Computed values

| Crystal | Space group | System | Method | Remark | Result |
|---|---|---|---|---|---|
| Ga2Al2Ge3SiSe4 | R3m | - | r2SCAN+rVV10 | - | bulk modulus B 38 GPa |
| Mg8PtMo15O56 | P1 | - | HSE | - | volume per atom 16.5 Å³ per atom |
| VP2O7 | Fdd2, orthorhombic | - | r²SCAN | - | rigidity modulus 40 GPa; tensile modulus 95 GPa |
| Li12Mg3Zr6N14 | P-3 | - | r²SCAN | - | volume per atom 10.3 Å³ per atom |
| VO(AsO4) | P2_1/c, monoclinic | - | r2SCAN+rVV10 | - | volume per atom 13.0 Å³ per atom |
| AuRuTe4 | P2/m, monoclinic | - | r2SCAN+rVV10 | - | net magnetization 0.00 μB/atom |
| Tl2Sc6Sb3Te6 | P6_3/mcm, hexagonal | - | r²SCAN | - | D_calc 5.72 g/cm^3; ΔE vs. competing phases 27 meV atom⁻¹; cohesive energy E_c 4.04 eV per atom; total DOS at the Fermi energy 0.17 per eV per atom |
| MgBeF4 | I4_1/a, tetragonal | - | HSE | - | theoretical bandgap energy 9.98 eV |
| CdBeS2 | I-42d, tetragonal | - | HSE | - | theoretical direct band gap 3.56 eV |
| ScHf2TaC4 | R-3m, rhombohedral | - | r²SCAN | - | D_calc 10.79 g/cm^3; ΔE vs. competing phases 60 meV atom⁻¹; cohesive energy E_c 7.79 eV per atom; total DOS at the Fermi energy 0.21 per eV per atom |
| B6AsP5(110) surface | C222, orthorhombic | - | r²SCAN | - | ionization potential 5.63 eV |
| PbPa2O6 | P-31m, trigonal | - | r2SCANh | - | theoretical bandgap energy 3.79 eV |
| Mn3GaN | Pm-3m | (100) surface, slab: large | r²SCAN | - | E_ads(C) from r2SCAN 2.02 eV; E_ads(O) from r2SCAN -0.95 eV; E_ads(C) − E_ads(O) (r2SCAN) 2.97 eV |
| Na4Pt6Ga7 | Im-3m | - | r²SCAN | - | D_calc 9.83 g/cm^3; cohesive energy E_c 3.90 eV per atom; total DOS at the Fermi energy 0.338 per eV per atom |
| V2O5·3H2O | C2, monoclinic | - | r2SCAN+rVV10 | - | bulk modulus B 39 GPa |
| ZnAl2SnP4 | I-4, tetragonal | - | SCAN | - | D_calc 3.52 g/cm^3 |
| Be2Sn3Se3S3Br4 | P2/m, monoclinic | - | HSE | - | theoretical bandgap energy 1.58 eV |
| Ca36N11HTe18 | C2, monoclinic | - | HSEsol | - | volume per atom 24.3 Å³ per atom |
| BaCaMgP2 | Cmc2_1, orthorhombic | - | LAK | - | ΔE_f -1.22 eV per atom |
| VCoNi2(041) surface | Cmcm, orthorhombic | - | r²SCAN | - | work function Φ 4.82 eV |
| BaAu2O4 | I4_1/a, tetragonal | - | r²SCAN | no self-trapped carrier was found | self-trapped hole (STH) binding energy 0.00 eV |
| half-Heusler NbCoGe | - | - | GGA-PBEsol | - | D_calc 8.30 g/cm^3; ΔE vs. competing phases -151 meV atom⁻¹ |
| Pb4O3I2 | Pbam, orthorhombic | - | r2SCAN+rVV10 | - | bulk modulus B 18 GPa |
| Cs2CuGaP2 | P42/m | - | r²SCAN | - | ΔE_f -0.47 eV per atom |
| Bi2B3Br3(011) surface | P1, triclinic | - | r2SCAN+rVV10 | may be polar | surface energy σ 0.22 J/m2 |
| K3TaNb2O9 | P3m1, trigonal | - | HSE | - | ΔE_f -2.64 eV per atom |
| Bi8GeV7O32 | P1, triclinic | - | r²SCAN | - | volume per atom 13.2 Å³ per atom |
| tetragonal SrCuO2 | - | - | r2SCAN+U | - | ΔE_f -1.98 eV per atom |
| LaAcGaN3(010) surface | C2/c, monoclinic | - | HSE06, as a correction to r2SCAN+rVV10 | about 1.3 eV more on a face of like energy | IP (HSE06, most stable facet) 2.52 eV; HSE06 electron affinity -0.14 eV |
| α-PbO2-type TiO2 | - | - | r2SCAN+U+rVV10 | - | net magnetization 0.00 μB/atom |
| La2NSe(103) surface | P4/nmm, tetragonal | - | r²SCAN | - | work function Φ 2.36 eV |
| Cs3RbSc12Hf8N24 | P-3m1, trigonal | - | r²SCAN | - | rigidity modulus 105 GPa; tensile modulus 260 GPa |